Computed values

We ran r²SCAN+rVV10 on a free-standing (001) film of 6 cation layers cut from polar orthorhombic (Pca21) ZrO2 (polar axis c, 1×2 cell, with 2 × (OH⁻ added on the positive face and H⁺ added on the negative face), doped with 1 Al for Zr and 1 F for O per 53 Å² cell, dopants in the outermost cation layer at the polarization's positive face) (remark: not checked against measurements) and found that its solution energy (taking up corundum and HF and giving off monoclinic ZrO2 and H2O) is -1.261 eV per Al.